Calculated properties

Ba3Fe3TaSi2O14 (space group P321) by r²SCAN+U shifted to the HSE06 gap → absorption threshold for vertical transitions at α = 1 μm⁻¹ 4.38 eV, calculated energy difference ΔE (absorption onset minus band gap) 0.29 eV, absorption threshold for vertical transitions at α = 10 μm⁻¹ 4.65 eV, direct optical absorption coefficient α at λ = 589 nm 0.00 per μm, ideal solar cell efficiency for a 0.5 μm thick absorber with direct absorption only 0.0 %